Calculated properties

transition-state theory on rev-vdW-DF2//r2SCAN+rVV10 gives (1,3-cyclohexadiene)(p-cymene)ruthenium adsorbed on a full inhibitor layer of bis(dimethylamino)dimethylsilane (bound by SiMe2(NMe2)2 + H* → SiC4H12N* + C2H7N; 2.1 per nm²), less one molecule per cell, on amorphous SiO<sub>2</sub> surface with an OH density of 4.1 nm⁻² (cell footprint 1.45 nm²) (remark: not checked against measurements; one patch of a glass that a learned potential made; the reference layer relaxed to a lower form; the slab has a lower form; with estimated vibrations) a molecular desorption activation energy from the local Arrhenius slope at 250 °C of 0.74 eV, a log10(k<sub>des</sub>/s⁻¹) for molecular desorption at 150 °C of 10.1, a log10(k<sub>des</sub>/s⁻¹) for molecular desorption at 250 °C of 11.8 and a log10(k<sub>des</sub>/s⁻¹) for molecular desorption at 350 °C of 12.9.